DFT results

Sc5Se4S in Immm, neutral missing Sc atom (site 3 of 3), 30-site supercell, all Δμ = 0 relative to the elemental phases / DFT-r2SCAN / formation energy 0.5 eV
CdTe in Pbca, (010) surface, 18.4 Å film / DFT-r2SCAN / ionization potential 5.6 eV [lab value: CdTe (F-43m): ionisation energy 5.78 eV]